compound & symmetry & system & functional & formation enthalpy [eV] \\
\hline
La$_{3}$GaSe$_{2}$ & Immm, orthorhombic & neutral Ga-site vacancy (V$_{Ga}$), Ga-rich growth conditions & r2SCAN+rVV10 & 1.83 \\
AgAsSe & Pnma, orthorhombic & neutral Ag-site vacancy (V$_{Ag}$), Ag-rich growth conditions & r2SCAN+rVV10 & 0.13 \\
Sr$_{2}$Ag$_{6}$In & Cmcm, orthorhombic & neutral Sr-site vacancy (V$_{Sr}$), Sr-rich growth conditions & DFT (r2SCAN) & 2.03 \\
Li2NiSiO4 & Pmn21 & neutral O vacancy, O-rich & DFT (r2SCAN) & 5.38 \\
Ti$_{3}$Pd & P4/mmm, tetragonal & neutral Pd-site vacancy (V$_{Pd}$), Pd-rich growth conditions & DFT (r2SCAN) & 3.26 \\
In$_{5}$As$_{3}$Se$_{3}$ & P31m, trigonal & neutral Se-site vacancy (V$_{Se}$), Se-rich growth conditions & DFT (r2SCAN) & 2.30 \\
Mg$_{3}$MnTe$_{4}$ & P$\bar{4}$m2, tetragonal & neutral Mn-site vacancy (V$_{Mn}$), Mn-rich growth conditions & r2SCAN+rVV10 & 3.14 \\
ZnNiW$_{2}$O$_{8}$ & P2/c, monoclinic & neutral O-site vacancy (V$_{O}$), O-rich growth conditions & r2SCAN+U & 5.23 \\